First-principles data

We ran transition-state theory on HSE06-D3(BJ)//r2SCAN+rVV10 on the reaction O-H* + HfCp(NMe2)3 → O-Hf(C5H5)(NMe2)2* + HNMe2 (HfCp(NMe2)3 = (cyclopentadienyl)tris(dimethylamido)hafnium) at a full inhibitor layer of butyl(dimethylamino)dimethylsilane (bound by SiMe2(nBu)(NMe2) + H* → SiC6H15* + C2H7N; 2.1 per nm²) on amorphous SiO2 with 4.1 OH/nm² (1.45 nm² slab cell, gas phase at 10 Pa) (remark: not checked against measurements; a spectator ligand has slipped on or left its metal; an unconfirmed saddle; one patch of a glass that a learned potential made; the separated products may be too high; the slab has a lower form; with estimated vibrations) and found that its log10 of the net rate per site in s⁻¹, ignoring competing reactions (150 °C) is -7.5, its log10 of the net rate per site in s⁻¹, ignoring competing reactions (250 °C) is -6.9 and its log10 of the net rate per site in s⁻¹, ignoring competing reactions (350 °C) is -6.5. When the reaction SiMe2(C2H4CF3)(NMe2) → SiMe2(C2H4CF3)* + NMe2* (SiMe2(C2H4CF3)(NMe2) = (dimethylamino)dimethyl(3,3,3-trifluoropropyl)silane) on Cu (111), bare (0.88 nm² slab cell, gas phase at 10 Pa) is calculated with transition-state theory on rev-vdW-DF2//r2SCAN+rVV10 (remark: this method missed its lab check on sticking probabilities; crowded by its periodic images; the product can fall back, so it assumes a further step that takes 1 s; with estimated vibrations), the log10 of the net rate per site in s⁻¹, ignoring competing reactions (150 °C) is -13.8, the log10 of the net rate per site in s⁻¹, ignoring competing reactions (250 °C) is -13.3, the log10 of the net rate per site in s⁻¹, ignoring competing reactions (350 °C) is -13.6 and the log10 of the net rate per site in s⁻¹, ignoring competing reactions (450 °C) is -13.8. We ran transition-state theory on optB88-vdW//r2SCAN+rVV10 on the reaction HfCp(NMe2)3 → C11H22HfN3* + H* (by C-H scission; HfCp(NMe2)3 = (cyclopentadienyl)tris(dimethylamido)hafnium) on bare Ru(0001) (1.01 nm² cell, gas at 10 Pa) (remark: r2SCAN+rVV10 missed its lab check on sticking probabilities; crowded by its periodic images) and found that its log10 of the net rate per site in s⁻¹, ignoring competing reactions (150 °C) is 4.1, its log10 of the net rate per site in s⁻¹, ignoring competing reactions (250 °C) is 4.1, its log10 of the net rate per site in s⁻¹, ignoring competing reactions (350 °C) is 4.0 and its log10 of the net rate per site in s⁻¹, ignoring competing reactions (450 °C) is 4.0. We ran transition-state theory on rev-vdW-DF2//r2SCAN+rVV10 on the reaction O-H* + HfCp2Cl2 → O-Hf(C5H5)Cl2* + CpH (HfCp2Cl2 = dichlorobis(cyclopentadienyl)hafnium) at a full inhibitor layer of bis(dimethylamino)dimethylsilane (bound by SiMe2(NMe2)2 + H* → SiC4H12N* + C2H7N; 1.7 per nm²) on amorphous HfO2 with 6.7 OH/nm² (1.19 nm² slab cell, gas phase at 10 Pa) (remark: not checked against measurements; from a constrained structure, not a true saddle; includes a rearrangement of the surface; one patch of a glass that a learned potential made; with estimated vibrations) and found that its log10 of the net rate per site in s⁻¹, ignoring competing reactions (150 °C) is -26.7, its log10 of the net rate per site in s⁻¹, ignoring competing reactions (250 °C) is -22.0 and its log10 of the net rate per site in s⁻¹, ignoring competing reactions (350 °C) is -18.8. When the reaction MoO2Cl* + H2 → MoHO2* + HCl on TiN(111), with a full layer of O in the places of the next N, and H on one O in three, carrying the product of O-H* + MoO2Cl2 → O-MoO2Cl* + HCl (0.93 nm² slab cell, gas phase at 10 Pa) is calculated with transition-state theory on rev-vdW-DF2//r2SCAN+rVV10 (remark: not checked against measurements; a structure isn't fully relaxed; includes a surface proton's move; with estimated vibrations), the log10 of the net rate per site in s⁻¹, ignoring competing reactions (150 °C) is -16.7, the log10 of the net rate per site in s⁻¹, ignoring competing reactions (250 °C) is -13.0, the log10 of the net rate per site in s⁻¹, ignoring competing reactions (350 °C) is -10.5 and the log10 of the net rate per site in s⁻¹, ignoring competing reactions (450 °C) is -8.6. When the reaction [C4H8O]* + Ru(tmm)(CO)3 → [C4H8O]Ru(tmm)(CO)2* + CO (Ru(tmm)(CO)3 = tricarbonyl(trimethylenemethane)ruthenium) at a full inhibitor layer of butanal (bound by butanal → C4H8O*; 0.9 per nm²) on amorphous Si3N4 surface with 4.3 NH2 nm⁻² and 4.3 NH nm⁻² (1.16 nm² slab cell, gas phase at 10 Pa) is calculated with transition-state theory on HSE06-D3(BJ)//r2SCAN+rVV10 (remark: not checked against measurements; a spectator ligand has slipped on or left its metal; its edge-sharing tetrahedra may be unusually reactive; one patch of a glass that a learned potential made; the slab has a lower form; with estimated vibrations), the log10 of the net rate per site in s⁻¹, ignoring competing reactions (150 °C) is -26.9, the log10 of the net rate per site in s⁻¹, ignoring competing reactions (250 °C) is -21.8 and the log10 of the net rate per site in s⁻¹, ignoring competing reactions (350 °C) is -18.3. We ran transition-state theory on rev-vdW-DF2//r2SCAN+rVV10 on the reaction MoCl5 → MoCl4* + Cl* at a full inhibitor layer of trimethoxy(propyl)silane (bound by Si(nPr)(OMe)3 → SiC5H13O2* + CH2O* + ½ H2; 2.0 per nm²) on bare W(110) (1.48 nm² cell, gas at 10 Pa) (remark: not checked against measurements; an unconfirmed saddle; the product can fall back, so it assumes a further step that takes 1 s; the reference layer relaxed to a lower form; with estimated vibrations) and found that its log10 of the net rate per site in s⁻¹, ignoring competing reactions (250 °C) is -4.2, its log10 of the net rate per site in s⁻¹, ignoring competing reactions (400 °C) is -3.1 and its log10 of the net rate per site in s⁻¹, ignoring competing reactions (550 °C) is -3.0. We ran transition-state theory on optB88-vdW//r2SCAN+rVV10 on the reaction [C6H5S]* + Mo(CO)6 → [C6H5S]Mo(CO)5* + CO at a full inhibitor layer of benzenethiol (bound by PhSH + OH* → C6H5S* + H2O; 2.7 per nm²), less one molecule per cell, on amorphous Al2O3 with 7.2 OH/nm² (1.11 nm² slab cell, gas phase at 10 Pa) (remark: not checked against measurements; one patch of a glass that a learned potential made; the slab has a lower form; with estimated vibrations) and found that its log10 of the net rate per site in s⁻¹, ignoring competing reactions (150 °C) is -3.2, its log10 of the net rate per site in s⁻¹, ignoring competing reactions (250 °C) is -2.7 and its log10 of the net rate per site in s⁻¹, ignoring competing reactions (350 °C) is -2.4. When the reaction MoO2(acac)2 → MoO2(acac)2* (between the inhibitors; MoO2(acac)2 = bis(acetylacetonato)dioxomolybdenum) at a full inhibitor layer of bis(dimethylamino)dimethylsilane (bound by SiMe2(NMe2)2 → SiC6H17N2* + ½ H2; 2.0 per nm²) on Mo (110), bare (1.54 nm² slab cell, gas phase at 10 Pa) is calculated with transition-state theory on optB88-vdW//r2SCAN+rVV10 (remark: not checked against measurements; from a constrained structure, not a true saddle; the adsorbed precursor is ionized, so this holds only at about one per cell; the inhibitors move aside, over an unknown barrier; the top may be a constrained point on the way into the layer; with estimated vibrations), the log10 of the net rate per site in s⁻¹, ignoring competing reactions (150 °C) is -4.8, the log10 of the net rate per site in s⁻¹, ignoring competing reactions (250 °C) is -3.8 and the log10 of the net rate per site in s⁻¹, ignoring competing reactions (350 °C) is -4.3.